Crystal & System & Method & Remark & Segregation energy from substitutional solution in bulk tungsten (negative when the solute is bound) [eV] \\
\hline
Cu at the Σ3 (112)[1-10] symmetric tilt grain boundary of bcc W & substituting on the most open W site, one solute atom per 0.74 nm² & r²SCAN & this method missed its lab check & 0.10 \\